r²SCAN run on tetragonal InPd2Er2 in P4/mbm, no. 127, (100) slab, outermost layer In, subsurface Pd and, on the other side, outermost layer Pd, subsurface Er finished: surface energy γ̄ (mean of top and bottom surfaces) = 1.37 J m⁻², mean tensile surface stress averaged over in-plane directions = 0.7 N/m